First-principles data

Task: estimate the HSE06 result for a Si dangling bond (backed by three Si, a centre of the Pb family) near the interface of SiO2 on Si(001) (model 2) (1.3 Å into the Si from interface 2) (remark: one site in one model).
Answer: net spin moment (charge state 0) 1 μB, length of the Si atom's shortest bond, to Si (charge state 0) 2.275 Å, intrinsic atomic orbital (IAO) charge of the Si atom (charge state 0) -0.11 e and largest Hirshfeld spin of one atom, on Si (charge state 0) 0.57 μB

Q: What does ωB97M-V/SMD//B3LYP-D4 give for OH⁻-induced rupture of the Si–C bond of Si(OH)3-CH2SiH3 (a molecular model of SiC or SiCO) in aqueous media (4 additional explicit H₂O, etchant at 1 mol L⁻¹, associative reaction path) (remark: this method missed its lab check; B3LYP-D4 and ωB97M-V disagree, so the saddle may be misplaced)?
A: The Gibbs energy barrier at 25 °C (largest rise from the reactants or any minimum reached first) is 104.5 kJ/mol, the log10 of the Eyring rate per bond in s⁻¹ (25 °C, 1 mol/L of etchant) is -5.5 and the log10 of the second-order Eyring rate constant per bond in L mol⁻¹ s⁻¹ (25 °C, dilute limit) is -3.0.

Q: What does r2SCAN-D4//PBE0-D3(BJ) give for the gas-phase reaction Zr(CH2Ph)Cl3 → ZrCl3 + CH2Ph (remark: not checked against measurements)?
A: The bond dissociation enthalpy at 298 K is 245.5 kJ/mol.

Task: estimate the transition-state theory on HSE06-D3(BJ)//r2SCAN+rVV10 result for the reaction O-H* + Ru(EtCp)2 → O-Ru(EtCp)* + EtCpH (Ru(EtCp)2 = bis(ethylcyclopentadienyl)ruthenium) on hydroxylated monoclinic ZrO2(-111), with 4.5 bridging OH per nm² (1.33 nm² cell, gas at 10 Pa) (remark: r2SCAN+rVV10 missed its lab check on sticking probabilities).
Answer: Arrhenius activation energy of the reaction from the adsorbed state (250 °C) 2.03 eV, log10 of the rate constant of the reaction from the adsorbed state in s⁻¹ (250 °C) -7.5, log10 of the reverse rate constant in s⁻¹ (250 °C) 8.4 and log10 of the reaction probability per collision (250 °C) -13.8

Task: estimate the HSE06 result for the B_Mg-B_Mg complex in magnesium oxide (lowest-energy configuration for each charge state) (remark: the supercell may bias an open shell's anisotropy; not checked against measurements).
Answer: change in formation energy at a hydrostatic volume change of -1.5% (charge -1, Fermi level at the valence band top) 166 meV, change in formation energy at a hydrostatic volume change of +1.5% (charge -1, Fermi level at the valence band top) -170 meV, change in formation energy at -2% biaxial strain in the (001) plane in the most favourable orientation (charge -1, Fermi level at the valence band top) -193 meV, change in formation energy at +2% biaxial strain in the (001) plane in the most favourable orientation (charge -1, Fermi level at the valence band top) -573 meV, change in formation energy at -1% strain under uniaxial stress along [110] in the most favourable orientation (charge -1, Fermi level at the valence band top) -156 meV and change in formation energy at +1% strain under uniaxial stress along [110] in the most favourable orientation (charge -1, Fermi level at the valence band top) -177 meV

Task: estimate the r2SCAN result for an O atom (bonded to 2 Ga and 1 Zn; 3.09 Å from the defect) at interstitial H (charge -1; as H on metal; nearest metals Ga at 1.5 Å, Zn at 2.5 Å, In at 2.6 Å, Zn at 2.9 Å and In at 3.3 Å) in amorphous InGaZnO4 (cooled at 270 K/ps) (remark: such values missed their lab check; a learned potential made the glass; usually not the lowest form at this charge).
Answer: quadrupole coupling C_Q of ¹⁷O 5.60 MHz and field-gradient asymmetry η 0.71

Q: What does harmonic transition-state theory on r2SCAN+rVV10//rev-vdW-DF2 give for PH* + * → H* + P* on Rh(211), with * a surface site (remark: the same calculation in rev-vdW-DF2 missed its lab check on barriers; the slab's lower magnetic state isn't used)?
A: The log10 of the forward rate constant in s⁻¹ (200 °C) is 11.3, the log10 of the forward rate constant in s⁻¹ (300 °C) is 11.7, the log10 of the forward rate constant in s⁻¹ (400 °C) is 11.9 and the log10 of the backward rate constant in s⁻¹ (300 °C, per site at unit coverages) is 6.3.

Q: What does transition-state theory on rev-vdW-DF2//r2SCAN+rVV10 give for the reaction C3H9Si* + H2 → C3H10Si + H* at a full inhibitor layer of chlorotrimethylsilane (bound by SiMe3Cl + H* → SiC3H9* + HCl; 2.7 per nm²) on a-Al2O3 with an OH site density of 7.2 sites/nm² (cell footprint 1.11 nm², gas pressure set to 10 Pa) (remark: r2SCAN+rVV10 missed its lab check on layers' densities and losses; one patch of a glass that a learned potential made; the slab has a lower form; with estimated vibrations)?
A: The log10 of the net rate per site in s⁻¹, ignoring competing reactions (150 °C) is -25.1, the log10 of the net rate per site in s⁻¹, ignoring competing reactions (250 °C) is -19.8, the log10 of the net rate per site in s⁻¹, ignoring competing reactions (350 °C) is -16.2 and the log10 of the net rate per site in s⁻¹, ignoring competing reactions (450 °C) is -13.7.

Task: estimate the DD-r2SCAN result for the Bi_Zn defect in zinc oxide (lowest-energy configuration for each charge state) (remark: not checked against measurements).
Answer: relaxation volume (charge +1, Fermi level at the valence band top) 14.5 Å³, relaxation volume (charge +1, Fermi level at the conduction band bottom) 17.0 Å³, slope of the formation energy with tensile biaxial strain in the (001) plane (charge +1, Fermi level at the valence band top) -158 meV/% and slope of the formation energy with tensile strain under uniaxial stress along [100] (charge +1, Fermi level at the valence band top) -43 meV/%

Q: What does ωB97X-D3(BJ) give for gaseous Al(OiPr)3 (name: triisopropoxoaluminium)?
A: The zero-point energy is 8.119 eV.

Task: estimate the HSE06 result for tetragonal dichromium boride (structure optimized with r2SCAN) (remark: the lattice has imaginary phonons at 295 K in one or more functionals).
Answer: ballistic conductance per area (across the (001) plane) 0.965 ×10¹⁵ S/m², ballistic conductance per area (across the (100) plane) 0.481 ×10¹⁵ S/m², ballistic conductance per area (across the (110) plane) 0.481 ×10¹⁵ S/m², ballistic conductance per area (across the (101) plane) 0.785 ×10¹⁵ S/m² and ballistic conductance per area (across the (111) plane) 0.695 ×10¹⁵ S/m²

Task: estimate the r2SCAN result for indium phosphide [F-43m, cubic] (under [110] uniaxial compressive stress) (remark: past the first instability in r2SCAN).
Answer: true compressive stress (at 21% compressive strain) 20.2 GPa and true compressive stress (at 22% compressive strain) 14.5 GPa